[r2SCAN+rVV10 on rescaled r2SCAN geometries] TiC (space group Fm-3m), Ar migration by the interstitial mechanism, at rest Ar takes a site of C and pushes that atom out (remark: not checked against measurements; the lowest interstitial has a host atom off its site, which may take a high barrier to reach; the small cell strains the saddle, raising its energy; a lower path may have been missed): migration barrier for 3D diffusion without ZPE correction = 5.70 eV, activation energy for three-dimensional migration including r2SCAN zero-point energy = 5.70 eV
[r2SCAN+rVV10] wurtzite Zn0.67Mg0.33O with Al on 8.33% of the cation sites and compensating vacancies on 4.17% of the cation sites, stress-free, one quasi-random Zn26Mg16Al4O48 cell, lowest unconstrained path found for polarization reversal in 48 formula units (remark: not checked against measurements): polarization switching barrier = 21.1 meV per formula unit
[DD-PBE0 on HSE06 geometries] monoclinic zirconia, Nb substituting for Zr, charge 0, spin 1/2, about C1 symmetry, nucleus: O with 1 Nb at 2.00 Å and 2 Zr at 2.10 to 2.15 Å, 2.0 Å from the atom with the most spin (remark: the sign means little, as η is near 1): quadrupolar coupling constant χ of oxygen-17 = 1.47 MHz
[harmonic transition-state theory on optB88-vdW//rev-vdW-DF2] the reaction AlH3(N(CH3)3)* → AlH3* + N(CH3)3* on Al-terminated Al3Ta(110) precovered with 5.7 I per nm², 1.4 nm² cell (remark: the same calculation in rev-vdW-DF2 missed its lab check on clean surfaces' barriers; the surface itself rearranges; the layer rearranges into a higher form than its reference, and a lower one may exist; only an estimate, as no saddle converged; may be too fast, as any rise to the separated fragments isn't counted): log10(s_r) at 300 °C, with s_r the reactive sticking coefficient without blocking by the layer = -0.7
[ωB97M-V//r2SCAN+rVV10] α-AlF3(01-12) with one added AlF3 unit, reaction Al* + 3 F* + CH3CN(g) → AlF3(CH3CN)(g) at the added Al atom (originally bonded to 5 F), 1.92 nm² cell (remark: not checked against measurements): net reaction energy per atom removed = 1.92 eV
[r2SCAN with half a core hole] amorphous InGaZnO4 quenched at 270 K/ps, O atom (neighbours Ga at 1.85 Å (which has 4 O), Ga at 1.95 Å (5 O), Zn at 2.10 Å (4 O), In at 2.24 Å (5 O); 2.92 Å from the defect) at an O vacancy (charge +2; the missing O was bonded to 2 In and 1 Ga; nearest metals In at 2.6 Å, In at 2.6 Å, Zn at 2.8 Å, In at 2.9 Å and Ga at 3.1 Å), broadening of 1 eV, energy axis shifted so the ZnO peak matches experiment (remark: such values missed their lab check; a learned potential made the glass): E_onset (O K-edge, σ = 0.25 Mb) = 532.70 eV, E_centroid (O K-edge XAS, 528–548 eV) = 539.09 eV, O K-edge XAS peak position (1st of 2 peaks) = 535.3 eV, O K-edge absorption peak energy (2nd of 2 peaks) = 542.7 eV
[harmonic transition-state theory on r2SCAN+rVV10//rev-vdW-DF2] reaction CN* → C* + N* on Al-terminated D023-ZrAl3(110) (remark: the same calculation in rev-vdW-DF2 missed its lab check on barriers): log10 k_fwd (s⁻¹) at 200 °C = -1.3, log10 k_fwd (s⁻¹) at 300 °C = 1.1, log10 k_fwd (s⁻¹) at 400 °C = 2.7, log10 of the site-normalized backward rate constant in s⁻¹ at unit coverages, 300 °C = -3.7
[rev-vdW-DF2//r2SCAN+rVV10] MgF2(110) surface, reaction Mg(tfac)* + F* + Htfac(g) → Mg(tfac)2* + HF(g) (tfac = trifluoroacetylacetonate) at a top Mg atom (originally bonded to 5 F), simulation cell with a 1.58 nm² cross-section parallel to the surface (remark: not checked against measurements; a state may be metastable): ligand uptake energy (negative = exothermic) = 0.69 eV
[r2SCAN with HSE06 band edges] tungsten trioxide (WO3) (space group P21/c, no. 14), Se substituting for O, occupying 4e with 2 W neighbours at an average 1.97 Å (remark: a lower state may be missing; a charge may not be stable; an unsure finite-size correction; the host's gap is unsure): (6+/4+) defect level above the top of the valence band = 2.21 eV, (6+/4+) defect level below the bottom of the conduction band = 0.90 eV
[r2SCAN meta-GGA] a-In–Ga–Zn–O with cation ratio In:Ga:Zn = 1:3:6, O atom (bonded to 3 Ga and 1 Zn; 2.70 Å from the defect) at interstitial H (charge +1; as a hydroxyl; nearest metals Ga at 2.4 Å, Zn at 2.6 Å, Zn at 2.6 Å, Ga at 2.8 Å and Zn at 3.1 Å) (remark: not checked against measurements; a learned potential made the glass; without the cell's charged background, about 0.2 eV higher per unit of positive charge; with the core hole its sign may differ): initial-state O 1s core-level shift (CLS) from the mean O binding energy in the defect-free film = 0.89 eV, O 1s binding energy shift in the initial-state approximation, relative to the same atom without the defect = 0.01 eV
[r2SCAN meta-GGA] a-In–Ga–Zn–O with cation ratio In:Ga:Zn = 1:3:2, O atom (neighbours Zn at 1.89 Å (which has 3 O), Zn at 1.96 Å (4 O), Zn at 2.00 Å (4 O), Zn at 2.10 Å (4 O); 2.46 Å from the defect) at an O vacancy (charge +2; the missing O was bonded to 1 In, 1 Ga and 2 Zn; nearest metals Ga at 1.9 Å, Zn at 2.3 Å, Zn at 2.3 Å, In at 2.8 Å and Zn at 3.4 Å) (remark: not checked against measurements; a learned potential made the glass; without the cell's charged background, about 0.2 eV higher per unit of positive charge; with the core hole its sign may differ): initial-state O 1s core-level shift (CLS) from the mean O binding energy in the defect-free film = 0.14 eV, O 1s binding energy shift in the initial-state approximation, relative to the same atom without the defect = 0.80 eV
[PBEsol on r2SCAN geometries] added Ge atom in a-NbN, relaxed from the largest voids, site-averaged (remark: not checked against measurements; a learned potential made the glass; the glass settled further at some sites): dissolution energy relative to bulk Ge = 0.81 eV
[HSE06 on r2SCAN geometries] a-Ga-Zn-O (cation ratio Ga:Zn = 5:1), O atom (bonded to 3 Ga; 3.09 Å from the defect) at an O vacancy (charge 0; the missing O was bonded to 3 Ga; nearest metals Ga at 1.5 Å, Ga at 1.7 Å, Ga at 2.9 Å, Ga at 3.0 Å and Zn at 3.5 Å) (remark: such values missed their lab check; a learned potential made the glass): ¹⁷O quadrupolar coupling constant C_Q = 4.99 MHz
[harmonic transition-state theory on RPBE//rev-vdW-DF2] reaction Ru(CO)4* → Ru(CO)3* + CO* on Ru/Si-terminated CsCl-type RuSi(110) precovered with 16.5 Ru per nm², 0.97 nm² of surface per periodic cell (remark: the program warned about an electronic state; may be too fast, as any rise to the separated fragments isn't counted): common logarithm of the reaction probability per molecule striking the surface from the gas at 300 °C = 0.0
[r2SCAN on HSE06 geometries] wurtzite zinc oxide (space group P63mc, no. 186), complex formed by an O monovacancy and Ag substituting for Zn, charge 0, spin 1/2, about Cs symmetry, nucleus: O with 4 Zn at 1.94 to 2.01 Å, 4.06 Å from the atom with the most spin, mean of 2 alike (remark: this charge is never the stable one): quadrupolar coupling constant χ of oxygen-17 = -0.76 MHz, atomic spin population (Voronoi partitioning) = 0.027 electrons
[r2SCAN meta-GGA] zinc-blende InP (space group F-43m), Hf on In's site, charge +1 (remark: such values missed their lab check, which had only other elements; one k-point can split like atoms by about 0.3 eV): initial-state P 2p core-level binding-energy shift relative to the perfect crystal, averaged over 4 atoms 2.5 Å from the defect center = 0.13 eV, initial-state In 3d core-level binding-energy shift relative to the perfect crystal, averaged over 12 atoms 4.2 Å from the defect center = 0.33 eV